Compound & Space group & Functional & Result \\
\hline
Ba5Cr5O14 & C2/m & r2SCAN+U & hole mass along the a-axis 8.2 m_e; hole effective mass along b 11 m_e \\
Pd$_{2}$BiTe$_{3}$ & P$\bar{3}$m1 & DFT-HSE06 & theoretical band gap 0.00 eV \\